Calculated properties

- tetragonal Ta<sub>2</sub>NbMo<sub>5</sub> (I4/mmm, no. 139): SevenNet-l3i5 (machine-learned potential) formation energy -0.18 eV/atom
- tetragonal NbW<sub>2</sub>Ge<sub>2</sub>Si<sub>4</sub> (I4mm, no. 107): optB86b-vdW (remark: doubtful: it includes the strain energy of another functional's geometry) formation energy -0.26 eV/atom
- tetragonal CaCuAs (I4<sub>1</sub>md, no. 109): r2SCAN+D3(BJ)-ATM+SOC (remark: doubtful: it includes the strain energy of another functional's geometry) formation energy -0.89 eV/atom
- monoclinic PtS<sub>2</sub>Cl<sub>2</sub> (C2/m, no. 12): SevenNet-l3i5+D3(BJ) (machine-learned potential) (remark: doubtful: it relaxed to a cell whose proportions differ from the given one's by over 8%) formation energy -0.50 eV/atom
- monoclinic C<sub>3</sub>Sn<sub>3</sub>Si<sub>2</sub> (Cm, no. 8): PBEsol formation energy 0.58 eV/atom
- Nb2Pd2Pt (Cmcm): PBEsol formation energy -0.43 eV/atom
- HfTiNb4Ga6 (C2/m): MACE-MPA-0 (machine-learned potential) formation energy -0.33 eV/atom
- monoclinic TaHf<sub>2</sub>S<sub>4</sub>Se<sub>2</sub> (Cm, no. 8): r2SCAN+rVV10 formation energy -1.38 eV/atom